[DFT-r2SCAN] Cr3FeNi12 [P4/mmm]: V_zz at the Fe nucleus = -0.07 ×10²¹ V/m², η_Q(Fe) = 0.00
[DFT-r2SCAN] TlK6F12 [R-3]: V_zz at the K nucleus = 1.89 ×10²¹ V/m², η_Q(K) = 0.35, K quadrupolar coupling constant C_Q (absolute value) = 2.76 MHz, highest pure quadrupole resonance frequency of potassium = 1.41 MHz, V_zz at the Tl nucleus = 12.1 ×10²¹ V/m², η_Q(Tl) = 0.00